With DFT-PBEsol, we obtain for cobalt monosilicide [P6_3/mmc] (started as NiAs type) a volume of 12.0 Å³/atom.